r²SCAN+rVV10 gives tetragonal YOCl (P4/nmm) a shear modulus of 42 GPa and a modulus of elasticity in tension of 108 GPa.
When BeB2 (phase not stated) is measured, the shear modulus is 154 GPa (ceramic, contains small amount of Be2B, density 2.25 g/cm3). DFT-PBE gives BeB2 (Cmcm) a shear modulus of 162 GPa and a modulus of elasticity in tension of 370 GPa.